Within ωB97M-V/SMD//B3LYP-D4, the reaction in water in which H₂O₂, acting with HF, oxidizes the Si–Ge bond of Si(OH)₃-GeH₃ (a molecular model of SiGe) (multi-step oxidation pathway, 3 extra explicit waters, 1 mol L⁻¹ pre-associated etchant) (remark: this method missed its lab check; ωB97M-V's barriers for Ge and SiGe are far above those from measured etch rates) is found to have a gas-phase electronic part of the Gibbs energy barrier at 25 °C of 35.2 kJ/mol, a continuum solvation part of the Gibbs energy barrier at 25 °C of 10.0 kJ/mol, a zero-point part of the Gibbs energy barrier at 25 °C of 0.2 kJ/mol, a thermal enthalpy part of the Gibbs energy barrier at 25 °C of -3.8 kJ/mol and an entropic (-TΔS) part of the Gibbs energy barrier at 25 °C of 59.9 kJ/mol. Within B3LYP-D4/C-PCM, the first intermediate in the aqueous cleavage of the Si-Si bond of Si(OH)3-SiH2PH2 (a cluster model of phosphorus-doped silicon) by water (3 further explicit waters, in pure water, associative path; at this point: adduct) is found to have a Si-Si distance (bond to the leaving group) of 2.347 Å. ZrO₂ in the tetragonal P42/nmc structure with La replacing 12.5% of the cations, charge-balanced by vacancies on 3.12% of the O sites (epitaxially strained to the (111) plane of the polar phase at +2% biaxial strain, in its own lowest-energy orientation, single Zr₂₈La₄O₆₂ SQS) was studied in LDA (remark: the same calculation in r2SCAN+rVV10 missed its lab check; the tetragonal cell is distorted, and is tetragonal only on average), where its energy relative to the monoclinic film equals -73.8 meV per formula unit. Ta on Hf's site next to interstitial N in monoclinic HfO2 (P21/c) (charge +1, spin 1/2, about C1 symmetry, nucleus: Hf with 6 O at 2.03 to 2.24 Å and 1 N at 2.20 Å, 2.2 Å from the atom with the most spin) was studied in HSE06 (remark: this charge is never the stable one), where its net spin on the atom (in its Voronoi cell) equals 0.002 electrons and its net d spin on the atom (in its PAW sphere) equals -0.002 electrons. Within LAK on r²SCAN geometries, an In atom (bonded to 6 O; 2.78 Å from the defect) at interstitial H (charge +1; as a hydroxyl; nearest metals In at 2.6 Å, In at 2.8 Å, In at 2.8 Å, Ga at 3.3 Å and In at 3.6 Å) in In-Ga-O in the amorphous phase (In:Ga at. ratio 2:1) (remark: such values missed their lab check, which had only other elements; a learned potential made the glass; the sign means little, as η is near 1) is found to have a quadrupole coupling C_Q of ¹¹⁵In of -238 MHz. The reaction Zn-O + H2 → Zn-H + H-O of one molecule with one Zn-O bond in InGaZnO₄ with an amorphous structure (at one 1.99 Å bond picked for a low product, with the attacked Zn bonded to 4 O, and the leaving O to 1 Ga, 1 Zn and 1 In at angles of 100° and 116° to the bond) was studied in transition-state theory on r²SCAN+rVV10 (remark: not checked against measurements; a learned potential made the glass; other bonds change too; the search is unsure in glasses with a metal; reducing the cations instead may be far more favourable; includes a lasting rearrangement of the glass; no tunnelling or back reaction), where its log10 of the rate per bond in s⁻¹ (in equilibrium with the gas at 1 bar, 400 °C) equals -2.8 and its log10 of the rate per bond in s⁻¹ (in equilibrium with the gas at 1 bar, 900 °C) equals 1.6. Within HSE06-D3(BJ)//r²SCAN+rVV10, a neutral Ga atom on Si's site in hydrogen-covered Si(001) (2×1 reconstruction, lateral strain −3.0%) (2.22 nm² supercell) (remark: its electronic state is in doubt; its k-points omit Γ, so the gap may be too wide) is found to have a calculated gap of the thin slab with its surface states (with Ga in the sixth atomic layer) of 0.20 eV, a highest occupied level of the slab (with Ga in the sixth atomic layer, relative to vacuum) of -5.02 eV, a lowest unoccupied level of the slab (with Ga in the sixth atomic layer, relative to vacuum) of -4.82 eV, a calculated gap of the thin slab with its surface states (with Ga in the ninth atomic layer) of 0.19 eV, a highest occupied level of the slab (with Ga in the ninth atomic layer, relative to vacuum) of -5.00 eV and a lowest unoccupied level of the slab (with Ga in the ninth atomic layer, relative to vacuum) of -4.81 eV. Substitutional molybdenum on the gallium site (MoGa) in monoclinic gallium oxide (Ga site in a shell of 4 O, mean radius 1.84 Å, charge states +3 and +2 with net moments of 0 μB and 1 μB respectively, the +2 state being metastable) was studied in HSE06 (remark: the host also self-traps holes; such barriers missed their lab check, and real ones can be far lower), where its classical capture barrier from the configuration-coordinate curves (hole capture at charge +2) equals 0.06 eV and its Marcus capture barrier (hole capture at charge +2) equals 0.05 eV. Within r²SCAN+rVV10, a surface O atom (bonded to 2 H; accepting an H bond from O, donating an H bond to O, donating an H bond to S; 0.7 Å above the adsorbate-free surface's top heavy atom) beside reacted EtSH (split into C2H5S (on Zn) and H2O (with OH from the slab, with no bond to the surface)) on hydroxylated wurtzite ZnO(101̄0) bearing terminal OH, bridging OH and H₂O at 3.0, 3.0 and 3.0 per nm² respectively (0.75 nm⁻² coverage) (remark: other products may be lower) is found to have a shortest bond length O-H of 0.98 Å, a longest bond length O-H of 0.99 Å, a hydrogen-bond length from H to its acceptor (accepted from O) of 1.58 Å, a hydrogen-bond length from H to its acceptor (donated to O) of 1.75 Å and a hydrogen-bond length from H to its acceptor (donated to S) of 2.18 Å. Within rev-vdW-DF2, an ordered monolayer of the carboxylic acid C12H24O3 (R-COOH → RCOO* + ½ H2, R = 11-hydroxyundecyl) on unfunctionalized TiN(100) (4.48 molecules/nm², 2 per cell) is found to have a number of gauche bonds in the tails of 0 per cell, a mean number of bonds to the surface of 2 per molecule and a mean bond length from the molecule's O to the surface's Ti of 2.07 Å. Within DD-PBE0 on HSE06 geometries, interstitial rhodium (Rhᵢ) in hexagonal gallium nitride (charge +1, spin 1, about C3v symmetry, nucleus: N with 4 Ga at 1.92 to 2.13 Å and 1 Rh at 2.22 Å, 2.22 Å from the atom with the most spin, mean of 3 alike) is found to have an isotropic ¹⁴N hyperfine coupling a of 12.7 MHz, an axial ¹⁴N hyperfine coupling b (A∥ = a + 2b) of 1.79 MHz, a quadrupole coupling eQVzz/h of ¹⁴N of 1.07 MHz and a net spin on the atom (in its Voronoi cell) of 0.061 electrons. The recoil ejection of MoCl5 from the surface of Cl-modified monolayer MoS₂ (8.6 Cl/nm²) (1.24 eV of recoil energy imparted along the outward normal to the entire MoCl₅ moiety, attached via 1 Mo–S bond with its Mo lying 1.66 Å beneath the topmost atom, 1.40 nm² simulation cell, 0 K, single run) was studied in r²SCAN molecular dynamics, where its rise of the MoCl5 (at 810.12 fs) equals 3.51 Å and its rise of the MoCl5 (at 958.75 fs) equals 4.00 Å. Within r²SCAN+rVV10//rev-vdW-DF2, CH₃CH₂OH* → CH₂CH₂OH* + H* on Rh(111) at a MeCp precoverage of 1.9 nm⁻² (surface cell area 1.57 nm²) (remark: the same calculation in rev-vdW-DF2 missed its lab check on clean surfaces' barriers; the slab's lower magnetic state isn't used) is found to have an activation barrier from the adsorbed reactant of 0.68 eV and a reverse activation barrier from the separately adsorbed products of 0.78 eV. Within RPBE ΔSCF on r²SCAN+rVV10 geometries, a Pt atom (bonded to 4 C, and to 3 Ru of the surface) of intact adsorbed Pt(MeCp)Me3 on Ru(0001)-(2×2) with 0.25 ML of O in hcp sites (0.99 nm⁻² coverage) (remark: its lab check passed, but had no case like this; partly dissociated, with a bond stretched by over 18%; its calibration, in a metal, may not carry over; less sure for a transition metal in a compound) is found to have a core-level Pt 4f7/2 binding energy (from the Fermi level, calibrated to one measured line) of 72.15 eV. Au on Si's site in 3C-SiC (F-43m) (3C polytype, charge 0, spin 3/2, about Td symmetry, nucleus: Si with 4 C at 1.89 Å, 4.36 Å from the atom with the most spin, mean of 6 alike) was studied in DD-PBE0 on HSE06 geometries (remark: the isotropic part lacks core polarization), where its isotropic ²⁹Si hyperfine coupling a equals 0.37 MHz and its axial ²⁹Si hyperfine coupling b (A∥ = a + 2b) equals -0.11 MHz. An aluminum–aluminum defect pair (AlZr–AlZr) in monoclinic zirconia (P2₁/c) (charge 0, atom: Al with 6 O at 1.84 to 2.20 Å, part of the defect) was studied in r²SCAN ΔSCF (remark: such values missed their lab check, which had only other elements), where its core-level Al 2p binding-energy shift (relative to Al on Zr's site at charge -1) equals -0.42 eV, its initial-state part of the Al 2p shift (relative to Al on Zr's site at charge -1) equals -0.47 eV and its final-state (screening) part of the Al 2p shift (relative to Al on Zr's site at charge -1) equals 0.05 eV.